Task: estimate the PBEsol result for the (001) facet of IrYO4 [P2_1/c] (7.2 Å thick).
Answer: ionization energy 4.91 eV

Task: estimate the SCAN result for a sheet of HfZrSSe3 [Cm] (1 layer).
Answer: ionization energy 6.03 eV

Task: estimate the HSE06 result for the (100) facet of MnCuCs2Cl6 [I4/mmm] (3.6 Å thick).
Answer: ionization energy 7.10 eV

Q: What does HSE06 give for the (100) facet of PbFCl-type BaFI (11.5 Å thick)?
A: The ionization energy is 5.81 eV.

Task: estimate the PBEsol result for the (010) facet of CdBe2Se3 [Fdd2] (5.8 Å thick).
Answer: ionization energy 5.68 eV

Q: What does r2SCAN+D3(BJ)+SOC give for a 2D form of Ti2TeSe6 [C2/m] (2-layer)?
A: The ionization energy is 5.44 eV.

Task: estimate the HSE06 result for a 2D form of CoSb2F12 [P-1] (2-layer).
Answer: ionization energy 10.07 eV

Q: What does r²SCAN give for the (100) facet of Hg4CdSe3Te2 [Imm2] (8.9 Å thick)?
A: The ionization energy is 5.40 eV.

Q: What does LDA give for the (100) facet of Ag2MgSiS4 [I-42m] (11.0 Å thick)?
A: The ionization energy is 6.37 eV.

Task: estimate the HSEsol result for the (001) facet of BeP2 [P2_1/c] (10.3 Å thick).
Answer: ionization energy 5.61 eV

Task: estimate the r2SCAN+D3(BJ)-ATM result for a 2D form of Bi2OS2.
Answer: ionization energy 5.54 eV

Task: estimate the MS2 result for the (010) surface of CuAlSSe [Cc] (15.3 Å film).
Answer: ionization energy 5.38 eV

Task: estimate the PBEsol result for a film with its surfaces parallel to the (100) planes of GeTe (~12 Å thick, outermost Ge replaced by Pb).
Answer: ionization energy 4.17 eV

Q: What does WC give for the (10-10) facet of hexagonal YH3O3 (10.8 Å thick)?
A: The ionization energy is 5.62 eV.

Q: What does TASK give for the (101) facet of In2Co [I4/mcm] (4.2 Å thick)?
A: The ionization energy is 3.92 eV.

Task: estimate the HSE06 result for the (110) surface of In3P2Sb [Cmc21] (8.4 Å film).
Answer: ionization energy 5.53 eV